compound; space group; case; theory; remark; result; experiment
VSnS4; P21/c; (001) surface, 9.3 Å film; DFT (PBEsol); -; magnetic moment 0.14 μB per atom; -
MgRh2; Fd-3m, No. 227; -; LAK; -; D(E) averaged from about 0.4 eV below to about 0.4 eV above EF 0.886 states/eV per atom; -
fluorite-type Al2Au; -; copper-for-aluminum substitution, substitution level 1/32; HISS; doubtful; D(E) averaged from about 0.4 eV below to about 0.4 eV above EF 0.297 states/eV per atom; -
chalcopyrite CdP2Si; -; tellurium-for-silicon substitution, substitution level 1/10; HSEsol; -; "computed widest band gap in the vicinity of the Fermi level 0.936 eV; computed E_gap (HOMO-LUMO) 0.813 eV"; undoped CdP2Si (chalcopyrite, I-42d): band gap 2.2 eV (0 K)
MoSe2Te2V; Pm, No. 6; isolated sheet, 1 ML; r2SCAN+rVV10; -; "mean distance to the closest neighbouring atom 2.571 angstrom; out-of-plane distance between the outermost atoms 3.417 angstrom; cell parameter a 3.427 angstrom; b-axis lattice constant 5.994 angstrom"; -
AgAlS2; P3m1; Co substituting for Ag, 11.1% Co; r2SCAN meta-GGA; -; "total spin magnetic moment of the cell 2 μ_B; largest on-site spin moment 1.844 μ_B"; -
barite-type BF4K; -; (100) facet, thickness t = 13.0 Å; PET-MAD-S 1.6+D3(BJ) (machine-learned potential); -; surface energy σ 0.35 J/m²; -
GaRh3; Pm-3m, No. 221; (111) facet, thickness t = 6.6 Å; HSE06 hybrid DFT; -; WF 4.86 eV; -
MoV; -; (001)-oriented film, parent-cubic {100} orientation, thickness of about 12 Å, with replacement of the outermost molybdenum by chromium; r2SCAN meta-GGA; doubtful; "D(E) averaged from about 0.2 eV below to about 0.2 eV above EF 1.009 states/eV per atom; spin polarization P close to the Fermi level -3.77 %; largest on-site spin moment 3.197 μ_B"; -
Ta2Ti; P63/mmc, No. 194; -; PBEsol+DMFT; -; "max. long-lived d moment (PM state) 0.200 μ_B; instantaneous d-shell moment (maximum over sites) 1.615 μ_B; m*/m_band 1.093"; -
Al2AsIn2Sb3; P3m1, No. 156; (11-20) facet, thickness t = 6.6 Å; DFT (PBEsol); -; computed energy gap 0.56 eV; -
AsLa2Te; P4/mmm, No. 123; (110) facet, thickness t = 12.5 Å; HSE06 hybrid DFT; -; computed energy gap 0.00 eV; -
C3GeSi; Imm2, No. 44; -; DFT (PBEsol); -; mean atomic volume 9.9 Å3/atom; -
AgIn2Sn2; I4mm, No. 107; (110) facet, thickness t = 11.5 Å; HSE06 hybrid DFT; -; WF 3.98 eV; -
SSeW; Pnma, No. 62; neutral tungsten vacancy defect, 24-atom host supercell, chemical potentials taken from the elemental phases; PET-MAD-S 1.6+D3(BJ) (machine-learned potential); -; defect formation enthalpy ΔHf 4.67 eV; -
C2InNb4P; P-6m2, No. 187; (11-20) facet, thickness t = 8.0 Å; r2SCAN meta-GGA; -; D(E) averaged from about 0.2 eV below to about 0.2 eV above EF 0.604 states/eV per atom; -